First-principles data

With r²SCAN molecular dynamics, we obtain for one impact of a neutral 75 eV Ar atom on Si(100)-2×1 fully covered by Br-Si-Si-Br dimers (normal incidence, aimed 0.1 Å from the highest Si atom, on a line passing 0.77 Å from an Br 2.1 Å above the top and 0.10 Å from an Si at the top, slab at 0 K, depths below the host's highest atom, negative above it) (remark: one trajectory, not a mean) a projectile depth at 0.7 fs of -5.87 angstrom, a projectile depth at 4.1 fs of -5.22 angstrom, a projectile depth at 7.5 fs of -4.57 angstrom, a projectile depth at 11 fs of -3.92 angstrom, a projectile depth at 14.7 fs of -3.28 angstrom and a projectile depth at 17.4 fs of -2.93 angstrom. Calculations on a single Fe adatom on Zr(0001) with DFT-PBEsol (remark: the adatom is metastable, as it's lower once it enters or rearranges the surface; functionals disagree on its spin) yield a shortest adatom–Zr bond length at the global-minimum site of 2.36 angstrom, a had at the global-minimum site (zero at the clean surface's outermost atom) of 1.52 angstrom and a size of the adatom's Hirshfeld spin moment at its lowest-energy binding site of 0.00 Bohr magnetons.